ZrGeO4 (No. 4) was studied in r2SCAN, where its mean bond length between the Ge site and its 7 nearest neighbours equals 2.098 Å.